Simulation summary

ordered TiTa₀.₅Nb₀.₅Co₂Al₂ in Cm, #8, (001)-plane biaxial strain: -3% by r2SCAN -> longest distance from Ta to its first shell of neighbours 3.016 Å, strain normal to the (001) plane 3.583 %
C₄H₆S in C2/c, #15 by rVV10 (remark: doubtful: two programs disagree under rVV10) -> volume 10.2 Å³ per atom
Mg₆Si₂NF in Fm-3m, #225, (111)-plane biaxial strain: +1.6%, cell clamped out of plane by TPSS -> energy relative to the unstrained cell 3.974 meV/atom, mean in-plane stress, positive in tension 2.552 GPa
Al₂GeS in I-42d, #122, under 4 GPa by GW (G0W0 from PBEsol) -> theoretical smallest direct gap 2.102 eV
Sr₃NiO₄ in Pm-3m, #221 by AM05+U (remark: not the ground state) -> theoretical band gap 0.76 eV
Tl3SbF6 in R3 by PBEsol -> formation energy -1.94 eV per atom
In₃Ga₄P₆As in R3m, #160 by evGW0@r2SCAN -> theoretical band gap 1.67 eV
ScAuGa in P-6m2 by r2SCAN -> volume 18.3 Å³ per atom
ZrTiVSe₆ in Cm, #8 by r2SCAN+D3(BJ) -> volume 23.2 Å³ per atom
Zr₂FeIr in P4/mmm, #123, collinear up-up-down state by rev-vdW-DF2+SOC (remark: doubtful) -> energy relative to the parallel start 14.52 meV per Fe atom
Ti₄C₂AsSe in P-6m2, #187 by PBEsol -> volume 13.0 Å³ per atom
MoSeTe, sheet by r2SCAN -> theoretical smallest direct gap 1.337 eV
ordered In₀.₅Al₀.₅Sb in Cm, #8 by LDA -> density of states within about 0.2 eV of the Fermi level 0.419 states/eV per atom, mean Fermi velocity 9.070 10⁵ m/s
SnPtS₂Te₂ in P2/m, #10, constrained to the TiPtS₂Te₂ lattice by rev-vdW-DF2 -> theoretical band gap 0.00 eV
Y₅Mo₂O₁₂ in C2/m, #12 by rMS-RPBEl -> largest spin moment on one atom 0.330 μB
Mn₂CoGe in P4/mmm, #123 by PBEsol -> density of states within about 0.2 eV of the Fermi level 0.835 states/eV per atom, mean Fermi velocity 2.227 10⁵ m/s, spin polarisation near the Fermi level -23.91 %, shear modulus (Hill average) 99.88 GPa, Young's modulus (Hill average) 257.6 GPa, elastic constant C11 279.5 GPa
CAsF5N2OS2 in P21/c by rVV10 (remark: doubtful: two programs disagree under rVV10) -> hole mass (harmonic mean over directions) 8.976 m_e
BaSrGeS₄ in P2₁/m, #11 by B1WC -> theoretical smallest direct gap 3.699 eV
Y₃Co₃Ge in Cmcm, #63 by PBEsol -> elastic Debye temperature 274.8 K
Sn₂H₇N₃O₂ in P-1, #2 by optB86b-vdW -> electron effective mass 1.14 electron masses
MgCu₂SnS₄ in I-42m, #121 by HSE06 -> theoretical band gap 1.52 eV; vs experimental value: band gap 1.6 eV
AlAu₃O₆ in P-1, #2 by PBEsol (remark: doubtful: it relaxed to a cell whose proportions differ from the given one's by over 8%) -> lowest optical phonon at the zone centre (negative if imaginary) 103.2 cm⁻¹, mean electronic relative permittivity 7.539, long-wavelength refractive index (mean over directions) 2.746
ZnHfN2 in P3m1 by HSE06 -> lattice constant a 3.249 Å, lattice constant c 5.296 Å, density 9.326 g/cm³, mean distance to the nearest neighbour 2.034 Å
PbGe₃Si₁₄C₂ in Pm, #6 by r2SCAN -> shortest distance from Ge to its first shell of neighbours 2.263 Å, longest distance from Ge to its first shell of neighbours 2.442 Å